DFT results

Crystal & Theory & Remark & Static relative permittivity of the film normal to the interface \\
\hline
hexagonal BeO (11$\bar{2}$0)/cubic Fe (100) & r²SCAN+rVV10 & this method missed its lab check & 6.70 \\